At the r2SCAN with semicore states level, a Zn atom (bonded to 4 O at 1.89 to 1.98 Å) in amorphous mixed oxide of indium, gallium and zinc in the atomic proportions 2:2:1 (quenched sample no. 1, free of defects) (remark: such values missed their lab check; a learned potential made the glass) shows a nuclear quadrupole coupling constant C_Q of ⁶⁷Zn of 10.4 MHz.
According to DFT (r2SCAN), a Zn atom (bonded to 4 O; 2.55 Å from the defect) at an O vacancy (charge +2; the missing O was bonded to 2 In and 2 Zn; nearest metals Zn at 2.2 Å, In at 2.3 Å, In at 2.4 Å, Zn at 2.5 Å and Zn at 3.4 Å) in amorphous InGaZnO4 (remark: such values missed their lab check; a learned potential made the glass) has a nuclear quadrupole coupling constant C_Q of ⁶⁷Zn of 27.7 MHz and an asymmetry ηQ of the quadrupole coupling tensor of 0.49.